Computed values

B20 CoSi (P213), Hf substituting for Co, 1 in 16 by DFT-HSE06 → substitution energy 3.17 eV
hexagonal Y2CS (P63/mmc, no. 194), (11-20) slab, 7.3 Å film by DFT-HSE06 → electron affinity 1.97 eV
trigonal LaCoPoO6 (P312, no. 149), (11-20) slab, 10.4 Å film by DFT-PBEsol → ionization energy 5.64 eV
FeCo6Ni5 (Immm) by DFT-PBEsol → calculated band gap 0.00 eV